GGA-PBE predicts that ScTaN2 (P63/mmc, no. 194) has a calculated band gap of 0.00 eV.

GGA-PBE gives the (110) surface of Th2GeS (P4/nmm) a work function Φ of 3.17 eV.

r²SCAN gives the (102) DyAcSi surface (Pnma, no. 62) a surface energy per unit area of 0.90 J/m2.

GGA-PBE gives Cu on the Pd(100) seed (0.002 ML/s deposition at 250 K) a barrier for diffusion down a step of 0.503 eV.